Computed values

crystal	case	theory	remark	result
reaction Hf(MeCp)N* → Hf(MeCp)* + N* on Hf/N-terminated HfN(100)	-	harmonic transition-state theory on optB88-vdW//rev-vdW-DF2	the same calculation in rev-vdW-DF2 missed its lab check on barriers; the saddle has no imaginary mode on a rigid slab	log10 of the forward rate constant in s⁻¹ (200 °C) -15.8; log10 of the forward rate constant in s⁻¹ (300 °C) -10.9; log10 of the forward rate constant in s⁻¹ (400 °C) -7.4; log10 of the backward rate constant in s⁻¹ (300 °C, per site at unit coverages) 10.7
the reaction SiH3CH3* → SiH2CH3* + H* on Si-terminated C54-TiSi2(111) precovered with 8.8 Si per nm²	1.36 nm² cell	harmonic transition-state theory on rev-vdW-DF2	this method missed its lab check on clean surfaces' barriers	log10 of the forward rate constant in s⁻¹ (200 °C) 2.6; log10 of the forward rate constant in s⁻¹ (300 °C) 4.2; log10 of the forward rate constant in s⁻¹ (400 °C) 5.3; log10 of the backward rate constant in s⁻¹ (300 °C, per site at unit coverages) -0.1; log10 of the reaction probability per collision from the gas (300 °C) -8.1
*BH₂Cl → *BH₂ + *Cl over Rh(100)	-	harmonic transition-state theory on r²SCAN+rVV10//rev-vdW-DF2	the same calculation in rev-vdW-DF2 missed its lab check on barriers	log10 of the forward rate constant in s⁻¹ (200 °C) 12.8; log10 of the forward rate constant in s⁻¹ (300 °C) 12.8; log10 of the forward rate constant in s⁻¹ (400 °C) 12.8; log10 of the backward rate constant in s⁻¹ (300 °C, per site at unit coverages) -1.7; log10 of the reaction probability per collision from the gas (300 °C) 0.0
the reaction Ru(cymene)(chd)* → Ru(cyclo[C(CH(CH2)(CH3))CHCHC(CH3)CHCH])(chd)* + H* on Ru(10-15)	chd: 1,3-cyclohexadiene, cymene: p-cymene	harmonic transition-state theory on rev-vdW-DF2	this method missed its lab check on barriers; an adsorbate's ring lies on the surface, and has nearly left its metal	log10 of the forward rate constant in s⁻¹ (200 °C) 6.4; log10 of the forward rate constant in s⁻¹ (300 °C) 7.4; log10 of the forward rate constant in s⁻¹ (400 °C) 8.2; log10 of the backward rate constant in s⁻¹ (300 °C, per site at unit coverages) 7.5
CH₃CCHC(CH₂)O(ads) → CH₂CCHC(CH₂)O(ads) + H(ads) on Al-terminated NiAl(100)	-	harmonic transition-state theory on rev-vdW-DF2	this method missed its lab check on barriers	log10 of the forward rate constant in s⁻¹ (200 °C) 7.3; log10 of the forward rate constant in s⁻¹ (300 °C) 8.3; log10 of the forward rate constant in s⁻¹ (400 °C) 9.0; log10 of the backward rate constant in s⁻¹ (300 °C, per site at unit coverages) 3.8
the reaction MoO2(acac)2* → MoO2(CH3C(O)CC(CH3)O)(acac)* + H* on Mo(110) precovered with 24.0 B per nm²	1.75 nm² cell, acac: acetylacetonate	harmonic transition-state theory on optB88-vdW//rev-vdW-DF2	the same calculation in rev-vdW-DF2 missed its lab check on clean surfaces' barriers; a ligand has nearly left the adsorbed molecule; the barrier may be too high, as the path starts above the reactants' lowest state; the search may have missed a lower arrangement of the layer; may be too fast, as any rise to the separated fragments isn't counted	log10 of the forward rate constant in s⁻¹ (200 °C) -5.5; log10 of the forward rate constant in s⁻¹ (300 °C) -2.2; log10 of the forward rate constant in s⁻¹ (400 °C) 0.1
the reaction Al(N(CH3)3)* → Al* + N(CH3)3* on Al/Cu-terminated θ-CuAl2(101)	-	harmonic transition-state theory on rev-vdW-DF2	this method missed its lab check on barriers	log10 of the forward rate constant in s⁻¹ (200 °C) 6.3; log10 of the forward rate constant in s⁻¹ (300 °C) 7.5; log10 of the forward rate constant in s⁻¹ (400 °C) 8.4; log10 of the backward rate constant in s⁻¹ (300 °C, per site at unit coverages) 8.5
dissociation of adsorbed SiH₃CH₃ into adsorbed SiH₂CH₃ and adsorbed H on the Si-terminated (111) surface of CoSi₂ precovered with 4.0 cyclopentadienyl (Cp) per nm²	lateral cell area: 1.49 nm²	harmonic transition-state theory on r²SCAN+rVV10//rev-vdW-DF2	the same calculation in rev-vdW-DF2 missed its lab check on clean surfaces' barriers; the layer has a lower arrangement that the search missed; the barrier may be too high, as the path starts above the reactants' lowest state; the saddle is mainly another motion than the bond's breaking	log10 of the forward rate constant in s⁻¹ (200 °C) -1.9; log10 of the forward rate constant in s⁻¹ (300 °C) 0.4; log10 of the forward rate constant in s⁻¹ (400 °C) 2.0; log10 of the reaction probability per collision from the gas (300 °C, if the layer doesn't block it) -12.0